Simulation summary

| formula | symmetry | method | remark | bulk modulus [GPa] | observed |
|---|---|---|---|---|---|
| NbTa₂AsP₂ | Amm2 | MACE-MPA-0 (machine-learned potential) | - | 201 | - |
| WTa₂C₂Si | I4mm | DFT (PBEsol) | - | 237 | - |
| AuInSb | P3m1 | DFT (PBEsol) | - | 61 | - |
| Sn₂GaFe₃ | P6/mmm | MACE-MPA-0 (machine-learned potential) | - | 106 | - |
| Sn₂TiZr₅ | I4/mmm | DFT (PBEsol) | - | 110 | - |
| PdMoTi₂ | Fm-3m | DFT (PBEsol) | - | 189 | - |
| ZrP₂O₆F₂ | P-3m1 | rVV10 | - | 38 | - |
| Pt₃TaSc₂ | Immm | SevenNet-l3i5 (machine-learned potential) | - | 165 | - |
| Be₄CsP₃ | P4/mmm | MACE-MPA-0 (machine-learned potential) | - | 59 | - |
| LaWN3 | Cmcm | DFT (PBEsol) | - | 138 | - |
| BiCsTe₂ | R3m | PET-OMat-S+D3(BJ) (machine-learned potential) | - | 27 | - |
| Cu₂Ba | P6/mmm | hybrid DFT (HSE06) | - | 35 | - |
| GaIn₃P₃Sb | R3m | MACE-MPA-0 (machine-learned potential) | - | 62 | - |
| TaNb5Co2 | I4/mmm | DFT (r2SCAN) | - | 198 | - |
| wulfenite (PbMoO4) | I41/a | PET-OMAD-S (machine-learned potential) | - | 70 | bulk modulus = 71 GPa (from elastic constants) |
| Hf2TaV3N6 | R32 | SevenNet-l3i5 (machine-learned potential) | - | 271 | - |
| VLuYAsO₈ | I-4m2 | LDA+U | - | 156 | - |
| AlGaAsSb | R3m | PET-OMat-S (machine-learned potential) | - | 53 | - |
| Ga₂AgMo | P4/mmm | hybrid DFT (HSE06) | - | 151 | - |
| Rb2TeO4 | I4/mmm | MACE-MPA-0 (machine-learned potential) | - | 55 | - |
| Ru2CuAl3 | Cmmm | hybrid DFT (HSE06) | - | 191 | - |
| Al₂Pt₂LuMg | P-3m1 | MACE-MPA-0 (machine-learned potential) | - | 101 | - |
| AlAgV₄C₂ | P-6m2 | DFT (PBEsol) | - | 181 | - |
| AgPd₂Sr₂ | Immm | MACE-MPA-0 (machine-learned potential) | - | 48 | - |
| Ga₂B₃P₅ | Imm2 | PET-OMAD-S (machine-learned potential) | - | 121 | - |
| AgCu | P-6m2 | PET-OMAD-S (machine-learned potential) | - | 131 | - |
| Ga₂InZnBa | Imm2 | DFT (PBEsol) | - | 51 | - |
| BaMoBiO6 | P312 | SevenNet-l3i5 (machine-learned potential) | - | 66 | - |
| TaCrBa₂SO₅ | I4mm | DFT (PBEsol) | not the ground state | 125 | - |
| HgBeS₂ | I-42d | PET-MAD-S 1.6+D3(BJ) (machine-learned potential) | - | 78 | - |
| SrBaH₃Br | C2/m | PET-OMat-S (machine-learned potential) | - | 31 | - |
| PtHfSi | P-62m | DFT (PBEsol) | - | 205 | - |